Calculated properties

When a Zn_In center (site 2 of 3) in In5GaN6 [P2, monoclinic] (1 of 10 replaced) is calculated with PBEsol (remark: doubtful: it relaxed to a cell whose proportions differ from the given one's by over 8%), the M_tot per cell is 0.286 μB and the maximum spin magnetic moment on a single atom is 0.033 μB.

We ran PBEsol on a Cl_Se center in AgAlGeSe4 [I-4, tetragonal] (1 of 20 replaced) and found that its M_tot per cell is 1 μB and its maximum spin magnetic moment on a single atom is 0.208 μB.

When a Zr_Y center in YCu2BiO2Se2 [P4mm, tetragonal] (1 of 4 replaced) is calculated with r2SCAN+D3(BJ) (remark: doubtful: the moment doesn't fit the electron count, so bands are partly filled on this k-mesh), the M_tot per cell is 0.815 μB and the maximum spin magnetic moment on a single atom is 0.301 μB.

We ran r2SCAN on a neutral Vac_Ag center in Cs5AgO2Te [P4/mmm, tetragonal] (supercell of 36 atoms) and found that its M_tot per cell is 1 μB and its maximum spin magnetic moment on a single atom is 0.310 μB.

We ran vdW-DF on a neutral Vac_F center in YRhF6 [R-3, rhombohedral] (supercell of 32 atoms) and found that its M_tot per cell is 1 μB and its maximum spin magnetic moment on a single atom is 0.860 μB.

We ran PBEsol+SOC on an Au_Al center in 2H-copper(I) aluminate [P6_3/mmc, hexagonal] (1 of 8 replaced) (remark: doubtful) and found that its M_tot per cell is 0.398 μB, its maximum spin magnetic moment on a single atom is 0.156 μB and its largest magnitude of the atomic orbital moment μL is 0.042 μB.

When a N_O center (site 3 of 3) in Mg3Pb3P2TeO14 [P321, trigonal] (1 of 28 replaced) is calculated with r2SCAN+rVV10, the M_tot per cell is 1 μB and the maximum spin magnetic moment on a single atom is 0.541 μB.

We ran HISS on a W_Hf center in CrHfCN [P4/mmm, tetragonal] (1 of 8 replaced) and found that its M_tot per cell is 0.001 μB and its maximum spin magnetic moment on a single atom is 2.695 μB.

We ran r2SCAN+rVV10 on a Sn_Ga center in ordered In0.75Ga0.25As [P3m1, trigonal] (1 of 4 replaced) (remark: doubtful) and found that its M_tot per cell is 0.444 μB and its maximum spin magnetic moment on a single atom is 0.068 μB.

We ran r2SCAN+rVV10 on a Ga_C center in MgSnC2O6 [R-3, rhombohedral] (1 of 14 replaced) and found that its M_tot per cell is 1 μB and its maximum spin magnetic moment on a single atom is 0.057 μB.

We ran BLYP on a Bi_S center in hexagonal beta-CuCNS (1 of 8 replaced) (remark: doubtful) and found that its M_tot per cell is 0.187 μB and its maximum spin magnetic moment on a single atom is 0.046 μB.

When a neutral Vac_H center (site 4 of 4) in a sheet of CuC3NH4I (supercell of 40 atoms) is calculated with PBEsol, the M_tot per cell is 1 μB and the maximum spin magnetic moment on a single atom is 0.117 μB.

We ran PBEsol on a Sb_Se center in ordered BeSe0.5Te0.5 [P-4m2, tetragonal] (1 of 16 replaced) (remark: doubtful: the moment doesn't fit the electron count, so bands are partly filled on this k-mesh) and found that its M_tot per cell is 0.677 μB and its maximum spin magnetic moment on a single atom is 0.092 μB.

We ran r2SCAN on a neutral Vac_F center in a sheet of zirconium fluoride (supercell of 40 atoms) and found that its M_tot per cell is 1 μB and its maximum spin magnetic moment on a single atom is 0.163 μB.

When a Sn_P center in hexagonal lanthanum orthophosphate (1 of 6 replaced) is calculated with LDA, the M_tot per cell is 0.976 μB and the maximum spin magnetic moment on a single atom is 0.103 μB.

When Mn substituting for Mg in MgTa2O6 [P42/mnm] (1 in 4) is calculated with r2SCAN+rVV10, the M_tot per cell is 5 μB.

When an In_Zn center (next to 3 Se and 1 Te) in Cd3Zn2Se3Te2 [P1, triclinic] (1 of 6 replaced) is calculated with r2SCAN+D3(BJ)-ATM (remark: doubtful: the moment doesn't fit the electron count, so bands are partly filled on this k-mesh), the M_tot per cell is 0.833 μB and the maximum spin magnetic moment on a single atom is 0.190 μB.

We ran PBEsol on a neutral Cl_i center in KGeVCl6 [P312, trigonal] (supercell of 27 atoms) and found that its M_tot per cell is 5 μB and its maximum spin magnetic moment on a single atom is 1.577 μB.

When Cl substituting for O (next to 1 Ge) in Ba2MgGe2O7 [P-421m] (1 in 14) is calculated with TASK, the M_tot per cell is 1 μB and the maximum spin magnetic moment on a single atom is 0.343 μB.

When a neutral Vac_Zn center (site 5 of 5) in Cd5Zn5S8Se2 [Cm, monoclinic] (supercell of 40 atoms) is calculated with LDA (remark: doubtful: the moment doesn't fit the electron count, so bands are partly filled on this k-mesh), the M_tot per cell is 0.653 μB and the maximum spin magnetic moment on a single atom is 0.091 μB.

When a Na_Si center (site 2 of 3) in orthorhombic barium silicide (1 of 16 replaced) is calculated with PBEsol, the M_tot per cell is 0.990 μB and the maximum spin magnetic moment on a single atom is 0.088 μB.

We ran PBEsol on a Rh_Co center in Mn2CoAl [F-43m, cubic] (1 of 8 replaced) (remark: doubtful) and found that its M_tot per cell is 16 μB and its maximum spin magnetic moment on a single atom is 2.498 μB.

When a Ca_Zr center (8-fold site) in Zr3GeO8 [I-42m, tetragonal] (1 of 6 replaced) is calculated with MS1, the M_tot per cell is 1.999 μB and the maximum spin magnetic moment on a single atom is 0.239 μB.

We ran PBEsol on a neutral Vac_F center in Li4HF3 [Pm-3m, cubic] (supercell of 32 atoms) and found that its M_tot per cell is 1 μB and its maximum spin magnetic moment on a single atom is 0.017 μB.

We ran rev-vdW-DF2 on a Na_Y center (site 1 of 2) in cubic yttrium(III) oxide [Ia-3, cubic] (1 of 16 replaced) and found that its M_tot per cell is 1.999 μB and its maximum spin magnetic moment on a single atom is 0.129 μB.

When a neutral Vac_Sr center in cesium strontium trifluoride [P4/mbm, tetragonal] (supercell of 30 atoms) is calculated with r2SCAN+D4, the M_tot per cell is 0.000 μB and the maximum spin magnetic moment on a single atom is 0.489 μB.

We ran r2SCAN+D4 on Ag substituting for Cd in CdInGaO4 [Cm] (1 in 4) and found that its M_tot per cell is 1 μB and its maximum spin magnetic moment on a single atom is 0.462 μB.

We ran r2SCAN on Zn substituting for Ag in LaAgMo2O8 [I-4] (1 in 4) (remark: doubtful: the moment doesn't fit the electron count, so bands are partly filled on this k-mesh) and found that its M_tot per cell is 0.557 μB and its maximum spin magnetic moment on a single atom is 0.104 μB.

When a Rh_Ge center in hafnium germanate [C2/c, monoclinic] (1 of 4 replaced) is calculated with r2SCAN, the M_tot per cell is 1.001 μB and the maximum spin magnetic moment on a single atom is 0.647 μB.

When a neutral K_i center in RbKZnGe [Amm2, orthorhombic] (supercell of 32 atoms) is calculated with vdW-DF-cx (remark: doubtful), the M_tot per cell is 0.224 μB and the maximum spin magnetic moment on a single atom is 0.012 μB.

We ran LDA on a neutral Vac_Sc center (site 1 of 2) in Y2Sc3GaN6 [C2/m, monoclinic] (supercell of 36 atoms) (remark: doubtful) and found that its M_tot per cell is 0.428 μB and its maximum spin magnetic moment on a single atom is 0.061 μB.

We ran r2SCAN on a P_O center (4-fold site) in Cu2WO5 [C2/m, monoclinic] (1 of 20 replaced) and found that its M_tot per cell is 3 μB and its maximum spin magnetic moment on a single atom is 0.651 μB.